Computed values

formula & symmetry & case & theory & remark & result \\
\hline
bare W(110) & - & reaction [C5H7O2]* + Mo(C6H6)2 → [C5H7O2]Mo(C6H6)* + C6H6 at a full inhibitor layer of acetylacetone (enol) (bound by Hacac → C5H7O2* + ½ H2; 2.7 per nm²), 1.48 nm² cell, gas at 10 Pa & transition-state theory on optB88-vdW//r2SCAN+rVV10 & not checked against measurements; a structure isn't fully relaxed; from a constrained structure, not a true saddle; with estimated vibrations & log10 of the probability of reaction per gas-surface collision at 250 °C -17.3 \\
amorphous In-Ga mixed oxide with a molar In-to-Ga ratio of 3:1 & - & In atom (bonded to 5 O; 3.72 Å from the defect) at an O vacancy holding one H (charge +1; as H on metal; the missing O was bonded to 4 In; nearest metals In at 2.1 Å, In at 2.2 Å, In at 2.3 Å, In at 3.0 Å and Ga at 3.3 Å) & HSE06 on r2SCAN geometries & such values missed their lab check, which had only other elements; a learned potential made the glass & ¹¹⁵In quadrupolar coupling constant C_Q -240 MHz \\
SiHMe3 adsorbed on Ru(0001), with a quarter layer of O in hcp hollows (2×2) & - & molecularly adsorbed at 0.99 per nm² & rev-vdW-DF2 & at best metastable, as a reacted form is lower in r2SCAN+rVV10 & shortest H(adsorbate)-Ru(surface) bond length 1.77 Å \\
Cr diffusion within the Σ5 symmetric tilt grain boundary with (310) boundary plane and [001] tilt axis in fcc Au & - & - & GGA-PBEsol & the same calculation in r2SCAN missed its lab check; may depend on the cell's width; metastable, as the host can rebuild around the defect & energy difference between the Cr interstitial or interstitialcy and the most stable state of Cr there 0.85 eV \\
gaseous BH2(NMe2) & - & name: (dimethylamino)borane & binary-encounter-Bethe (BEB) theory on Hartree-Fock orbitals with an ωB97M-V threshold & not checked against measurements & peak value of the total electron ionisation cross-section Q$_{ion}$ 10.0 Å²; electron impact energy at maximum σ$_{ion}$ 76 eV \\
CH$_3$CC on the mixed nickel/silicon-terminated NiSi (111) surface & - & - & optB88-vdW//rev-vdW-DF2 & the same calculation in rev-vdW-DF2 missed its lab check & formation energy relative to CH$_4$(g) and H$_2$(g) 3.45 eV \\
isolated neutral Lu–Os atom pair & - & interaction energy as a fraction of the bare internuclear repulsion, lowest state identified & scalar-relativistic r2SCAN & not checked against measurements & screening function of the repulsive pair potential at 0.45 Å 0.0414; screening function of the repulsive pair potential at 0.5 Å 0.0323; screening function of the repulsive pair potential at 0.6 Å 0.0197; screening function of the repulsive pair potential at 0.7 Å 0.0123; screening function of the repulsive pair potential at 0.8 Å 0.00790; screening function of the repulsive pair potential at 0.9 Å 0.00511 \\
Cu_4 on hydroxylated α-Al$_2$O$_3$(0001) (15.3 bridging OH nm⁻²) & - & no reaction with the surface & GGA-PBEsol & the same calculation in r2SCAN+rVV10 missed its lab check; the flat form isn't level & energy of the heaped or upright form less the flat-lying form -1.04 eV \\
Mo & Im$\bar{3}$m, no. 229 & solute Si on the (110) surface, unreconstructed vicinal (5 4 $\bar{1}$) surface, steps along [1$\bar{1}$1], terrace width 11.5 Å, one Si per 8.1 Å of step length, Si adatom at a terrace site & GGA-PBEsol & converged only to about 0.04 eV & work function change relative to the clean surface 0.05 eV \\
wurtzite Al$_{0.83}$Sc$_{0.17}$N doped with 12.5% La on the cation sites & - & cell and ions relaxed to zero stress, one Al$_{34}$Sc$_8$La$_6$N$_{48}$ SQS cell, single ferroelectric domain & GGA-PBEsol & not checked against measurements & elastic tensor component C$_{11}$ 237 GPa; elastic tensor component C$_{12}$ 132 GPa; elastic tensor component C$_{13}$ 113 GPa; elastic tensor component C$_{33}$ 216 GPa; elastic tensor component C$_{44}$ 72 GPa \\
CpH adsorbed on Si-terminated HfSi(210) (axes b < c < a) & - & - & RPBE//rev-vdW-DF2 & the same calculation in rev-vdW-DF2 missed its lab check & adsorption energy (negative values indicate binding) 0.08 eV; formation energy relative to CH$_4$(g) and H$_2$(g) 6.58 eV \\
the gas-phase dissociation HfCpMe2⁺ → HfMe2 + Cp⁺ & - & - & ωB97M-V//ωB97X-D3(BJ) & not checked against measurements; the spin-orbit correction may lower a closed shell slightly too much & D(0 K) 6.82 eV \\
Mo(CH3NCH2)(N(CH3)2)3 adsorbed on Mo/N-terminated β-Mo2N(001) & - & - & rev-vdW-DF2 & - & shortest adsorbate-to-substrate Mo–N bond distance 2.15 Å; shortest adsorbate-surface Mo-Mo bond length 2.63 Å; shortest adsorbate-to-substrate C–Mo bond distance 2.37 Å; shortest adsorbate-to-substrate H–Mo bond distance 2.03 Å; shortest adsorbate-to-substrate N–Mo bond distance 2.14 Å; r(Mo–C) within the adsorbate 2.24 Å \\
gas-phase ion-pair formation e⁻ + Ta(SiMe3)F4 → Ta(SiMe3)F3⁺ + F⁻ + e⁻ & - & - & B2GP-PLYP-D3(BJ)//ωB97X-D3(BJ) & not checked against measurements & reaction threshold energy from thermochemistry at 0 K 9.34 eV \\
gaseous ZnCl(NMe2) & - & name: chloro(dimethylamido)zinc & CCSD(T)//ωB97X-D3(BJ) & not checked against measurements & first vertical ionization energy 8.18 eV; AIE 8.00 eV; adiabatic electron affinity EA_ad 0.51 eV; VDE (anion) 1.82 eV \\
gaseous Fe(CO)2⁻ & - & doublet, anion of: dicarbonyliron & PBE0-D3(BJ)//ωB97X-D3(BJ) & the quartet is spin-contaminated, so the true gap may differ much; a ground state's spin is unsure & electronic spin-state splitting E$_{quartet}$ − E$_{doublet}$ 0.05 eV \\
gaseous Zr(OEt) & - & name: ethoxozirconium & CCSD(T)//ωB97X-D3(BJ) & not checked against measurements & first vertical ionization energy 6.11 eV; AIE 6.06 eV; EA_vert 0.21 eV; adiabatic electron affinity EA_ad 0.33 eV; VDE (anion) 0.46 eV \\
dissociation of adsorbed H$_2$O into adsorbed OH and H on O-precovered Ir(111) (5.8 O atoms per nm²) & - & in-plane cell area 1.03 nm² & harmonic transition-state theory on rev-vdW-DF2 & this method missed its lab check on clean surfaces' barriers & log10 of the rate constant of the forward reaction in s⁻¹ at 200 °C 2.9; log10 of the rate constant of the forward reaction in s⁻¹ at 300 °C 4.6; log10 of the rate constant of the forward reaction in s⁻¹ at 400 °C 5.7; log10 k$_b$ (s⁻¹ per site, unit coverages) at 300 °C 7.6 \\
CH$_3$C(CH)O(ads) → CH$_3$CCH(ads) + O(ads) on RhAl(110) with mixed Al/Rh termination & - & - & harmonic transition-state theory on rev-vdW-DF2 & this method missed its lab check on barriers & log10 of the rate constant of the forward reaction in s⁻¹ at 200 °C 5.0; log10 of the rate constant of the forward reaction in s⁻¹ at 300 °C 6.4; log10 of the rate constant of the forward reaction in s⁻¹ at 400 °C 7.4; log10 k$_b$ (s⁻¹ per site, unit coverages) at 300 °C 0.7 \\
amorphous form of In$_2$O$_3$ & - & In atom (neighbours O at 2.04, 2.14 and 2.17 Å; nearest metal In at 3.27 Å; 1.9 Å from the defect) with the most spin in its sphere at an O vacancy (charge +1; the missing O was bonded to 4 In; nearest metals In at 1.9 Å, In at 2.2 Å, In at 2.2 Å, In at 2.7 Å and In at 4.0 Å) & r²SCAN & not checked against measurements; a learned potential made the glass; it may ionize in a larger cell; this method's Ga and In couplings were 30 to 70% too small in two measured radicals; the isotropic part lacks core polarization; this form is never the stable one in HSE06 & isotropic part of the ¹¹⁵In hyperfine tensor 3465 MHz; smallest-magnitude principal value of the ¹¹⁵In hyperfine tensor 3382 MHz; A$_{mid}$(¹¹⁵In) (hyperfine principal value of intermediate magnitude) 3387 MHz; principal hyperfine parameter A$_{ii}$ of ¹¹⁵In (largest in magnitude) 3625 MHz \\
amorphous Si$_3$N$_4$ with 4.3×10¹⁴ cm⁻² NH$_2$ and 4.3×10¹⁴ cm⁻² NH & - & reaction [C2H3O2]* + HfI4 → I* + [C2H3O2]HfI3 at a full inhibitor layer of acetic acid (bound by AcOH + NH2* → C2H3O2* + NH3; 4.3 per nm²), A = 1.16 nm² per cell & r2SCAN+rVV10 & one patch of a glass that a learned potential made; the slab has a lower form & net Bader charge of the reacting Si atom at the TS 2.81 e; net Bader charge of the reacting O atom at the TS -1.29 e; net Bader charge of the reacting Hf atom at the TS 2.28 e; net Bader charge of the reacting I atom at the TS -0.36 e \\
La$_3$V$_2$N$_6$ & I4/mmm, no. 139 & structure optimized with r2SCAN & HSE06 + Boltzmann transport with a constant mean free path & not checked against measurements & orbital MR (B ⊥ I, Bλ = 100 T nm, three-axis average) 0.47 %; orbital MR (B ⊥ I, Bλ = 1000 T nm, three-axis average) 31 %; ordinary (orbital) longitudinal magnetoresistance averaged over three axes at a field–mean-free-path product of 100 T nm 0.32 %; ordinary (orbital) longitudinal magnetoresistance averaged over three axes at a field–mean-free-path product of 1000 T nm 16 % \\
isolated neutral Zn–Sr atom pair & - & best candidate found for the electronic ground state & scalar-relativistic r2SCAN & - & highest occupied one-electron energy level at an internuclear separation of 2 Å -3.21 eV; highest occupied one-electron energy level at an internuclear separation of 2.2 Å -3.15 eV; highest occupied one-electron energy level at an internuclear separation of 2.4 Å -2.93 eV; highest occupied one-electron energy level at an internuclear separation of 2.6 Å -2.74 eV; highest occupied one-electron energy level at an internuclear separation of 2.8 Å -3.22 eV; highest occupied one-electron energy level at an internuclear separation of 3 Å -3.28 eV \\
nitrogen-on-oxygen substitutional defect in amorphous indium-gallium-zinc oxide (In:Ga:Zn molar ratio of 2:3:1) & - & at an O site with original bond lengths of 1.81 and 1.87 Å (Ga–O) and 2.25 Å (In–O) & HISS & a learned potential made the glass; not checked against measurements, and a related check on crystals missed; a single hole may be bound too weakly; one site in one model & effective Hubbard correlation energy U of the defect -0.05 eV \\